DFT results

Al<sub>2</sub>(Se<sub>2</sub>O<sub>5</sub>)(SeO<sub>3</sub>)<sub>2</sub> (Pc, #7) by r²SCAN → centroid of the Al-projected phonon DOS 403 cm-1, centroid of the Se-projected phonon DOS 260 cm-1, centroid of the O-projected phonon DOS 466 cm-1
LaAl<sub>3</sub>(BO<sub>3</sub>)<sub>4</sub> (R32, #155) by r²SCAN → electron Fröhlich coupling constant 9.40, valence-band Fröhlich constant 5.51, mean longitudinal optical phonon energy 59 meV